First-principles data

Crystal, Symmetry, Theory, Result
Ir4ZrHf3Ca2, C222, r²SCAN, formation energy per atom -0.82 eV/atom
Bi2PdLa, P4/nmm, PBEsol, density of states within about 0.2 eV of the Fermi energy 0.638 states/eV per atom